compound, space group, method, "resistivity times mean free path, ρλ (mean over directions) [10⁻¹⁶ Ω m²]", "resistivity times mean free path, ρλ (in the basal plane) [10⁻¹⁶ Ω m²]", "resistivity times mean free path, ρλ (along c) [10⁻¹⁶ Ω m²]", Poisson's ratio (Hill average), longitudinal speed of sound in a polycrystal [km/s], transverse speed of sound in a polycrystal [km/s]
SrCdSi, P-6m2, DFT (PBEsol), 26.23, 24.24, 31.35, 0.239, 4.265, 2.496